Task: estimate the r²SCAN result for Ru (Fm-3m) (in shear on (111) along [11-2], other stresses relaxed).
Answer: interatomic distance of the Ru-Ru neighbours stretched most by the load at 0% strain in shear 2.676 Å, interatomic distance of the Ru-Ru neighbours stretched most by the load at 1.4% strain in shear 2.692 Å, interatomic distance of the Ru-Ru neighbours stretched most by the load at 3.5% strain in shear 2.717 Å and interatomic distance of the Ru-Ru neighbours stretched most by the load at 7% strain in shear 2.762 Å